{"compound": "GdRuZnB₆", "space_group": "Pbam", "system": "temperature: 300", "method": "DFT (r2SCAN)", "4ph scattering rate Γ_4ph normalised by the total rate for heat-carrying modes at 300 K (BTE with r2SCAN force constants) [%]": 15.3, "Λ at κ_cum/κ_L = 0.5 (r2SCAN phonon BTE, 300 K) [nm]": 20.0, "relative increase in r²SCAN κ_lat at T = 300 K on removing phonon-isotope scattering [%]": 15.3}
{"compound": "antiperovskite Mn₃NiN", "method": "DFT (r2SCAN)", "density ρ [g cm⁻³]": 6.75, "energy relative to competing phases [meV atom⁻¹]": 53, "energy of cohesion [eV/atom]": 4.19, "density of states at the Fermi energy [per eV per atom]": 0.56}